First-principles data

When ZnGeN₂ (zinc germanium nitride) (space group P6̄m2) is calculated with DFT-PBE, the computed band gap is 0.00 eV. In the lab, ZnGeN2 (Pna21) shows a band gap of 3.2 eV. We ran DFT (r2SCAN) on TaAs (tantalum arsenide) (space group P6₃mc) and found that its energy of formation is 0.22 eV/atom.